r²SCAN+rVV10 predicts that the band of the rock of CH3 bonded to N (mixed with the antisymmetric N-C stretch of CH3 bonded to N; the 3rd highest in wavenumber of 3 such; 2 modes per cell) at the reacting site after the step Hf-O-H* + Hf(NMe2)4 → Hf-O-Hf(NMe2)3* + HNMe2 (earlier: HfCl4 binds at O-H and loses Cl as HCl, then H2O replaces the grafted group's Cl with OH, releasing HCl (three times)) on hydroxylated α-cristobalite SiO$_2$(101) (single silanols, 4.9 OH/nm²) (cell covering 1.6 square nanometres) (remark: not checked against measurements; the product may have lower forms) has an I$_{IR}$ per cell (E ⊥ surface) of 8.4 km/mol.

GGA-PBEsol gives the band of the rock of GeH2 bonded to two Ge (mixed with the motion of the slab's own bonds; rock of GeH3 bonded to Ge; one mode per cell) at the reacting site after the step Ge2H6(g) → Ge2H5* + H* (at the two atoms of one dimer (bare Si and bare Ge)) on H/Si(001)-(2×1) (fully covered apart from the reacting sites) (cell covering 2.4 square nanometres) (remark: not checked against measurements; the product may have lower forms; less sure, as it couples to atoms that were held) an I$_{IR}$ per cell (E ⊥ surface) of 0.7 km/mol.